Q: What does r²SCAN+rVV10 give for AgBi3Te5 (C2/m)?
A: The electron effective mass mn* (density of states) is 0.81 m0, the NC (300 K) is 1.8e+19 cm⁻³, the E_CB2 − E_CB1 is 0.10 eV, the hole effective mass mh* is 0.27 m0, the hole density-of-states effective mass is 0.31 m0 and the valence-band effective DOS at room temperature is 4.4e+18 cm⁻³.

Q: What does r²SCAN+U give for NiV(PO4)2 (P21/m)?
A: The electron effective mass mn* (density of states) is 14 m0, the NC (300 K) is 1.3e+21 cm⁻³, the energy of the next same-spin conduction band above the lowest conduction band is 0.00 eV, the hole effective mass mh* is 8.3 m0, the hole density-of-states effective mass is 13 m0 and the valence-band effective DOS at room temperature is 1.2e+21 cm⁻³.

Task: estimate the r²SCAN+rVV10 result for K2Na3TlCl6 (C2/m).
Answer: electron effective mass mn* (density of states) 2.1 m0, NC (300 K) 7.6e+19 cm⁻³, E_CB2 − E_CB1 1.04 eV, hole effective mass mh* 1.7 m0, hole density-of-states effective mass 2.8 m0 and valence-band effective DOS at room temperature 1.2e+20 cm⁻³

Task: estimate the r²SCAN+rVV10 result for Rb2U2SnTe6 (C2/m).
Answer: electron effective mass mn* (density of states) 8.8 m0, NC (300 K) 6.5e+20 cm⁻³, energy of the next same-spin conduction band above the lowest conduction band 0.00 eV, hole effective mass mh* 12 m0, hole density-of-states effective mass 12 m0 and valence-band effective DOS at room temperature 1e+21 cm⁻³